Computed values

| crystal | method | valence band offset ΔEv (positive if lower in YN) [eV] | conduction band offset ΔEc (positive if lower in YN) [eV] |
|---|---|---|---|
| YN (100) (Fm-3m) covered by ZrCl2 (0001) (R3m) | r2SCAN+rVV10 with HSE06 band edges | -0.42 | -0.12 |